crystal; space group; case; theory; remark; total energy with respect to the P-42m-ordered phase [meV atom⁻¹]
tetragonal MgAl2Se4; P-42m, #111; P222 ordering; DFT (r2SCAN); -; -0.023
monoclinic LiAg2TaSe4; C2, #5; -; hybrid DFT (HSE06); doubtful: it includes the strain energy of another functional's geometry; 228.1